Simulation summary

lone Ru adatom on two epitaxial Ta monolayers strained to the in-plane lattice of the underlying W(110) by transition-state theory on RPBE with r²SCAN+rVV10's prefactor (remark: not checked against measurements; the added element's arrangement is assumed) → rate per path of hopping in the easiest direction (25 °C) 76 s⁻¹, rate per path of hopping in the easiest direction (100 °C) 9200 s⁻¹, rate per path of hopping in the easiest direction (250 °C) 2.2e+06 s⁻¹, rate per path of hopping in the easiest direction (400 °C) 4.5e+07 s⁻¹
amorphous 1:3:2 indium-gallium-zinc oxide, O atom (bonded to 1 In and 2 Ga; 2.60 Å from the defect) at interstitial H (charge -1; as H on metal; nearest metals In at 1.7 Å, Zn at 1.9 Å, Ga at 2.3 Å, Ga at 2.9 Å and In at 3.3 Å) by r2SCAN meta-GGA (remark: such values missed their lab check; a learned potential made the glass; usually not the lowest form at this charge) → quadrupole coupling C_Q of ¹⁷O 5.60 MHz, field-gradient asymmetry η 0.34
beta-Ga2O3 (space group C2/m), Li on Ga's site, on the Ga site with 6 O neighbours at a mean 2.00 Å, net spin 1 μB at charge -1 and 0 μB at charge -2, in a metastable form at charge -1 by HSE06 hybrid DFT (remark: such barriers missed their lab check, and real ones can be far lower) → classical capture barrier from the configuration-coordinate curves (electron capture at charge -1) 0.41 eV, Marcus capture barrier (electron capture at charge -1) 0.79 eV
N$_2$H$_4$ on EtCp-precovered Ru(0001) (1.9 EtCp/nm²), cell cross-section 1.59 nm^2 by optB88-vdW//rev-vdW-DF2 (remark: the same calculation in rev-vdW-DF2 missed its lab check on clean surfaces; the clean surface's cell may differ in width) → change in adsorption energy from the clean surface (positive if weaker) 0.60 eV
CoCp(CO)2 adsorbed on TiN(111), with a full layer of NH in the places of the next N, molecularly adsorbed at 1.08 per nm² by vdW-DF2 (remark: not checked against measurements; an idealized termination) → adsorption energy (negative if bound) -0.57 eV
amorphous In-Ga mixed oxide with a molar In-to-Ga ratio of 3:1, O atom (bonded to 4 In; 3.27 Å from the defect) at an O vacancy holding two H (charge +2; as one H on metal and a hydroxyl; the missing O was bonded to 3 In; nearest metals In at 1.8 Å, In at 2.2 Å, In at 2.3 Å, In at 3.7 Å and In at 3.7 Å) by LAK on r²SCAN geometries (remark: such values missed their lab check; a learned potential made the glass; the sign means little, as η is near 1) → quadrupole coupling C_Q of ¹⁷O -0.74 MHz
reaction Si(CH3)(OCH(CH2N(CH3)2)(CH3))* → SiOCH(CH2N(CH3)2)(CH3)* + CH3* on Cu(111) by harmonic transition-state theory on r²SCAN+rVV10//rev-vdW-DF2 (remark: the same calculation in rev-vdW-DF2 missed its lab check on barriers) → log10 of the forward rate constant in s⁻¹ (200 °C) -2.7, log10 of the forward rate constant in s⁻¹ (300 °C) 0.0, log10 of the forward rate constant in s⁻¹ (400 °C) 1.9, log10 of the backward rate constant in s⁻¹ (300 °C, per site at unit coverages) 8.1
wurtzite GaN, Pb at the Ga position, overall spin moment 1 μB when the defect charge is 0, 0 μB when it is -1 by HISS (remark: this method missed its lab check) → transition level above valence band (0/-1) 3.53 eV, transition level below conduction band (0/-1) 0.52 eV
amorphous Al2O3 with 7.2 OH per nm², reaction [C4H9O3P]H* + Mo(NtBu)2(NMe2)2 → [C4H9O3P]Mo(NtBu)2(NMe2)* + HNMe2 (Mo(NtBu)2(NMe2)2 = bis(tert-butylimido)bis(dimethylamido)molybdenum) at a full inhibitor layer of butylphosphonic acid (bound by BuPO3H2 + OH* → PC4H10O3* + H2O; 5.4 per nm²), 1.11 nm² cell, gas at 10 Pa by transition-state theory on ωB97M-V//r²SCAN+rVV10 (remark: not checked against measurements; crowded by its periodic images; one patch of a glass that a learned potential made; the reference layer relaxed to a lower form; the slab has a lower form; with estimated vibrations) → Arrhenius activation energy of the reaction from the adsorbed state (250 °C) 1.09 eV, log10 of the rate constant of the reaction from the adsorbed state in s⁻¹ (250 °C) 2.0
CaF2 (space group Fm-3m), (110) surface, fluorite-type structure, 15.4 Å slab, with a stepped cut in a cell of 3.84 × 10.87 Å by r2SCAN meta-GGA (remark: may be a surface state) → depth of the highest filled level below the vacuum level 7.66 eV
hydroxylated m-HfO$_2$($\bar{1}$11) slab with 2.3 singly coordinated and 2.3 bridge-bonded OH groups per nm² of surface, surface Hf atom (bonded to 7 O; 1.8 Å below the adsorbate-free surface's top heavy atom) beside reacted tBuCOOH (split into C5H9O2 (on Hf) and H (on O)), surface concentration Γ = 0.76 nm⁻² by r²SCAN ΔSCF on r²SCAN+rVV10 geometries (remark: its lab check passed, but had no case like this; other products may be lower; less sure for a transition metal in a compound) → core-level Hf 4f7/2 binding-energy shift (relative to the substrate's own line) 0.17 eV, initial-state part of the Hf 4f7/2 shift (relative to the substrate's own line) 0.07 eV, final-state (screening) part of the Hf 4f7/2 shift (relative to the substrate's own line) 0.10 eV
MoSi$_2$ (space group I4/mmm, no. 139), C11b-type, [100] compression, transverse and shear stresses relaxed by r2SCAN meta-GGA (remark: past the first instability in r2SCAN) → volume change (at 12% compressive strain) -6.4 %, volume change (at 14% compressive strain) -6.8 %, volume change (at 15.1% compressive strain) -6.7 %, volume change (at 16% compressive strain) -6.6 %, volume change (at 16.2% compressive strain) -1.8 %, volume change (at 16.5% compressive strain) -1.1 %
gas-phase dissociative ionization e⁻ + YCl2(NHMe) → YCl(NHMe) + Cl⁺ + 2 e⁻ by PBE0-D3(BJ)//ωB97X-D3(BJ) (remark: not checked against measurements) → thermochemical threshold energy at 0 K 18.29 eV
the reaction AlH(CH3)2* → AlH(CH3)* + CH3* on Al/Sc-terminated Al3Sc(111) precovered with 16.4 Al per nm², 1.16 nm² cell by harmonic transition-state theory on rev-vdW-DF2 (remark: this method missed its lab check on clean surfaces' barriers; the surface itself rearranges; an adsorbed state may be short-lived; counts from the reactant's rearranged layer) → log10 of the backward rate constant in s⁻¹ (300 °C, per site at unit coverages) 5.9
α-cristobalite SiO$_2$(101) surface with 4.9 single silanol groups per nm², band of the bend of OH bonded to Si (the 2nd highest in wavenumber of 3 such; one mode per cell) at the reacting site after the step O-SiH2I* + H2O → O-SiH2(OH)* + HI (earlier: SiH2I2 binds at O-H and loses I as HI), supercell cross-section 1.6 nm² by DFT (PBEsol) (remark: not checked against measurements; the product may have lower forms; rough, from few k-points) → infrared intensity (per cell, summed over both in-plane directions) 160 km/mol
RuAl (space group Pm-3m), in compression along [100], other stresses relaxed by r2SCAN meta-GGA (remark: past the first instability in r2SCAN) → strain energy (at 18% compressive strain) 577.8 meV/atom, strain energy (at 19% compressive strain) 658.8 meV/atom